gaseous WF4Cl2⁺, doublet, cation of: dichlorotetrafluorotungsten
functional: ωB97X-D3(BJ)
minimum bond angle θ(F–W–F): 89 deg
largest F–W–F bond angle: 178 deg